DFT results

compound  symmetry  system  theory  remark  surface energy [J/m²]
InAlTe3  R-3, rhombohedral  (0001) facet, 6.5 Å thick film  PET-MAD-S 1.6 (machine-learned potential)  -  0.1
Li3As (trilithium arsenide)  Fm-3m, cubic  (110) facet, 19.5 Å thick film  PET-OMat-S (machine-learned potential)  -  0.7
C54-titanium disilicide  -  (010) facet, 10.2 Å thick film  MACE-MPA-0 (machine-learned potential)  -  2.0
B27 titanium monosilicide  -  (010) facet, 9.1 Å thick film  DFT-r2SCAN  doubtful: it includes the strain energy of another functional's geometry  2.0